DFT results

Crystal & Case & Method & Remark & Thermodynamically stable charge state with E_F at the valence band maximum of amorphous In₃GaZn₂O₈ [e] & q(E_F = E_CBM), a-In₃GaZn₂O₈ [e] \\
\hline
missing O atom with N added, near the boundary of amorphous HfO₂ on amorphous In₃GaZn₂O₈ & at a depth of 6.4 Å in amorphous In₃GaZn₂O₈ from interface 1 & TASK & one site in one model; shallow levels aren't counted; includes a wider rearrangement of the stack & 3 & -1 \\
near-interfacial V_In defect containing 2 added H atoms, a-Al₂O₃ on a-In₃GaZn₂O₈ & at a depth of 2.3 Å in amorphous In₃GaZn₂O₈ from interface 1 & TASK & one site in one model; shallow levels aren't counted & 1 & -1 \\